SnF3 (space group C2/c) by r²SCAN => bulk modulus B 14 GPa